Computed values

We ran DFT-r2SCAN on YMg4Co (Pmma) and found that its elastic constant (C44) is 41.9 GPa, its elastic constant (C55) is 33.7 GPa and its elastic constant (C66) is 54.4 GPa.
When monoclinic Cs3Rb2UO6 (C2/m, No. 12) is calculated with DFT-HSE06, the sizes of the largest moments within atomic spheres (O) is 0.15 μB.
We ran DFT-r2SCAN on triclinic Ge11Si18P3 (P1, No. 1) and found that its bulk modulus is 82 GPa.
When orthorhombic CsCuAuS2 (Cmme, No. 67) is calculated with r2SCAN+rVV10, the formation energy is -0.64 eV/atom.